crystal; case; method; remark; result
an isolated pair of neutral Si and Cd atoms; lowest electronic state found, relative to the separate atoms; scalar-relativistic LDA; not checked against measurements; "interatomic potential at 0.5 Å 1245.9 eV; interatomic potential at 0.6 Å 717.0 eV; interatomic potential at 0.7 Å 441.2 eV; interatomic potential at 0.8 Å 277.1 eV; interatomic potential at 0.9 Å 169.7 eV; interatomic potential at 1 Å 104.9 eV"
pair of neutral C and Se atoms in vacuum; most stable electronic state found, E = 0 for the dissociated atoms; scalar-relativistic Hartree-Fock; not checked against measurements; "interatomic potential at 0.9 Å 60.29 eV; interatomic potential at 1 Å 35.19 eV; interatomic potential at 1.1 Å 19.02 eV; interatomic potential at 1.2 Å 8.967 eV; interatomic potential at 1.3 Å 2.950 eV; interatomic potential at 1.4 Å -0.448 eV"
pair of neutral Cu and La atoms in vacuum; most stable electronic state found, E = 0 for the dissociated atoms; scalar-relativistic ωB97M-V; not checked against measurements; "interatomic potential at 0.7 Å 733.0 eV; interatomic potential at 0.8 Å 432.3 eV; interatomic potential at 0.9 Å 255.1 eV; interatomic potential at 1 Å 153.6 eV; interatomic potential at 1.1 Å 94.93 eV; interatomic potential at 1.2 Å 59.85 eV"
pair of neutral S and Tc atoms in vacuum; most stable electronic state found, E = 0 for the dissociated atoms; scalar-relativistic PBE0; not checked against measurements; interatomic potential at 2 Å -4.325 eV
pair of neutral Co and Sb atoms in vacuum; most stable electronic state found, E = 0 for the dissociated atoms; scalar-relativistic LDA; not checked against measurements; interatomic potential at 2.2 Å -3.251 eV
an isolated pair of neutral Mn and Sn atoms; lowest electronic state found, relative to the separate atoms; scalar-relativistic CCSD(T); not checked against measurements; "interatomic potential at 1.6 Å 13.39 eV; interatomic potential at 1.8 Å 5.398 eV; interatomic potential at 2 Å 1.635 eV; interatomic potential at 2.2 Å -0.082 eV; interatomic potential at 2.4 Å -0.800 eV"
pair of neutral Tc and In atoms in vacuum; most stable electronic state found, E = 0 for the dissociated atoms; scalar-relativistic Hartree-Fock; not checked against measurements; "interatomic potential at 1.4 Å 50.14 eV; interatomic potential at 1.5 Å 34.73 eV; interatomic potential at 1.6 Å 23.40 eV; interatomic potential at 1.8 Å 10.64 eV; interatomic potential at 2 Å 4.787 eV; interatomic potential at 2.2 Å 2.125 eV"
pair of neutral Ne and Mn atoms in vacuum; most stable electronic state found, E = 0 for the dissociated atoms; scalar-relativistic r2SCAN; not checked against measurements; "interatomic potential at 2.6 Å 0.195 eV; interatomic potential at 2.8 Å 0.121 eV; interatomic potential at 3 Å 0.072 eV; interatomic potential at 3.25 Å 0.033 eV"
pair of neutral Kr and Tl atoms in vacuum; most stable electronic state found, E = 0 for the dissociated atoms; scalar-relativistic r2SCAN; not checked against measurements; "interatomic potential at 0.35 Å 9957.5 eV; interatomic potential at 0.4 Å 6880.7 eV; interatomic potential at 0.45 Å 4850.1 eV; interatomic potential at 0.5 Å 3454.3 eV; interatomic potential at 0.6 Å 1869.1 eV; interatomic potential at 0.7 Å 1095.4 eV"
pair of neutral Cd and Ir atoms in vacuum; most stable electronic state found, E = 0 for the dissociated atoms; scalar-relativistic r2SCAN; "not checked against measurements; lacks spin-orbit coupling, which matters here"; "interatomic potential at 1.1 Å 180.8 eV; interatomic potential at 1.2 Å 117.0 eV; interatomic potential at 1.3 Å 75.90 eV; interatomic potential at 1.4 Å 49.23 eV; interatomic potential at 1.5 Å 31.90 eV; interatomic potential at 1.6 Å 20.57 eV"
an isolated pair of neutral B and Zr atoms; lowest electronic state found, relative to the separate atoms; scalar-relativistic PBE0; not checked against measurements; "interatomic potential at 0.4 Å 847.9 eV; interatomic potential at 0.45 Å 613.8 eV; interatomic potential at 0.5 Å 455.1 eV; interatomic potential at 0.6 Å 265.5 eV; interatomic potential at 0.7 Å 161.5 eV; interatomic potential at 0.8 Å 98.10 eV"
pair of neutral O and Pt atoms in vacuum; most stable electronic state found, E = 0 for the dissociated atoms; scalar-relativistic CCSD(T); "not checked against measurements; lacks spin-orbit coupling, which matters here"; "interatomic potential at 0.8 Å 159.3 eV; interatomic potential at 0.9 Å 92.00 eV; interatomic potential at 1 Å 52.70 eV; interatomic potential at 1.1 Å 28.82 eV; interatomic potential at 1.2 Å 14.16 eV; interatomic potential at 1.3 Å 5.360 eV"
pair of neutral Be and Mo atoms in vacuum; most stable electronic state found, E = 0 for the dissociated atoms; scalar-relativistic CCSD(T); not checked against measurements; "interatomic potential at 0.1 Å 11418.2 eV; interatomic potential at 0.125 Å 7864.6 eV; interatomic potential at 0.15 Å 5683.5 eV; interatomic potential at 0.2 Å 3319.6 eV; interatomic potential at 0.25 Å 2158.4 eV; interatomic potential at 0.3 Å 1473.2 eV"
pair of neutral Al and P atoms in vacuum; most stable electronic state found, E = 0 for the dissociated atoms; scalar-relativistic MP2; not checked against measurements; "interatomic potential at 0.9 Å 75.55 eV; interatomic potential at 1 Å 51.23 eV; interatomic potential at 1.1 Å 35.19 eV; interatomic potential at 1.2 Å 23.92 eV; interatomic potential at 1.3 Å 15.70 eV; interatomic potential at 1.4 Å 9.686 eV"
pair of neutral Ne and Cs atoms in vacuum; most stable electronic state found, E = 0 for the dissociated atoms; scalar-relativistic MP2; not checked against measurements; "interatomic potential at 2 Å 2.867 eV; interatomic potential at 2.2 Å 1.403 eV; interatomic potential at 2.4 Å 0.687 eV; interatomic potential at 2.6 Å 0.346 eV; interatomic potential at 2.8 Å 0.186 eV; interatomic potential at 3 Å 0.110 eV"
pair of neutral Mn and Ru atoms in vacuum; most stable electronic state found, E = 0 for the dissociated atoms; scalar-relativistic MP2; not checked against measurements; interatomic potential at 2 Å -0.429 eV